Computed values

When tetragonal Al2SiS in I-42d, tetragonal is calculated with r2SCAN, the elastic constant C13 is 52.44 GPa, the elastic constant C33 is 112.1 GPa, the elastic constant C44 is 49.48 GPa, the Poisson's ratio (Hill average) is 0.271, the longitudinal speed of sound in a polycrystal is 7.503 km/s and the transverse speed of sound in a polycrystal is 4.203 km/s.
We ran rVV10 on rhombohedral TaS2H in R3m, rhombohedral and found that its elastic constant C13 is 12.20 GPa, its elastic constant C33 is 51.82 GPa, its elastic constant C44 is 12.06 GPa and its Poisson's ratio (Hill average) is 0.257.
We ran HSE06 on rhombohedral Cd4BeSSe4 in R3m, rhombohedral and found that its elastic constant C13 is 39.11 GPa, its elastic constant C33 is 106.5 GPa, its elastic constant C44 is 16.30 GPa, its Poisson's ratio (Hill average) is 0.357, its longitudinal speed of sound in a polycrystal is 3.881 km/s and its transverse speed of sound in a polycrystal is 1.832 km/s.
When ZrTi2Ru in P4mm is calculated with PBEsol, the elastic constant C13 is 106.6 GPa, the elastic constant C33 is 187.7 GPa, the elastic constant C44 is 63.37 GPa, the Drude plasma energy (mean over directions) is 4.361 eV, the Drude plasma energy (in the basal plane) is 4.697 eV and the Drude plasma energy (along c) is 3.597 eV.
When Cs3RbSe2 in P-4m2 is calculated with PBEsol, the elastic constant C13 is 9.20 GPa, the elastic constant C33 is 23.79 GPa, the elastic constant C44 is 4.66 GPa, the Poisson's ratio (Hill average) is 0.324, the longitudinal speed of sound in a polycrystal is 2.366 km/s and the transverse speed of sound in a polycrystal is 1.206 km/s.
When trigonal Lu2H2ClI3 in P3m1, trigonal is calculated with rVV10, the elastic constant C13 is 9.59 GPa, the elastic constant C33 is 37.59 GPa, the elastic constant C44 is 7.26 GPa and the Poisson's ratio (Hill average) is 0.269.
When SrPb2Te3 in P-3m1 is calculated with HSE06, the elastic constant C13 is 29.70 GPa, the elastic constant C33 is 59.80 GPa, the elastic constant C44 is 35.46 GPa, the Poisson's ratio (Hill average) is 0.250, the longitudinal speed of sound in a polycrystal is 3.209 km/s and the transverse speed of sound in a polycrystal is 1.852 km/s.
We ran PBEsol on tetragonal YLa2Mg in P4mm, tetragonal and found that its elastic constant C13 is 29.27 GPa, its elastic constant C33 is 42.58 GPa, its elastic constant C44 is 34.90 GPa, its Drude plasma energy (mean over directions) is 3.474 eV, its Drude plasma energy (in the basal plane) is 3.644 eV and its Drude plasma energy (along c) is 3.106 eV.
We ran PBEsol on Ga4Al2P3As3 in P-4m2 and found that its elastic constant C13 is 56.37 GPa, its elastic constant C33 is 119.8 GPa, its elastic constant C44 is 58.14 GPa, its Poisson's ratio (Hill average) is 0.253, its Vickers hardness (empirical estimate) is 6.934 GPa and its longitudinal speed of sound in a polycrystal is 5.753 km/s.
When trigonal W3Ti2C2N3 in P3m1, trigonal is calculated with PBEsol, the elastic constant C13 is 136.7 GPa, the elastic constant C33 is 797.3 GPa, the elastic constant C44 is 189.3 GPa, the largest spin moment on one atom is 0.088 μB, the Poisson's ratio (Hill average) is 0.236 and the longitudinal speed of sound in a polycrystal is 7.272 km/s.
We ran PBEsol on hexagonal Ag2Ti in P6/mmm, hexagonal and found that its elastic constant C13 is 55.22 GPa, its elastic constant C33 is 283.3 GPa, its elastic constant C44 is 22.00 GPa, its Drude plasma energy (mean over directions) is 4.715 eV, its Drude plasma energy (in the basal plane) is 4.198 eV and its Drude plasma energy (along c) is 5.606 eV.
We ran HSE06 on tetragonal Zn2CdMg2Te5 in I-4m2, tetragonal and found that its elastic constant C13 is 34.03 GPa, its elastic constant C33 is 57.54 GPa, its elastic constant C44 is 22.40 GPa, its Poisson's ratio (Hill average) is 0.319, its longitudinal speed of sound in a polycrystal is 3.649 km/s and its transverse speed of sound in a polycrystal is 1.883 km/s.